First-principles data

formula & symmetry & case & theory & remark & net spin moment of the cell [μB] & largest spin moment on one atom [μB] \\
\hline
O9 Te4 & R$\bar{3}$, no. 148 & copper dopant on a tellurium site (CuTe) (6-fold site), 1 in 8 & rev-vdW-DF2 & doubtful: the moment doesn't fit the electron count, so bands are partly filled on this k-mesh & 0.584 & 0.046 \\
infinite-layer SrCuO$_{2}$ & - & iron dopant on a copper site (FeCu), 1 in 8 & HISS & - & 3 & 3.385 \\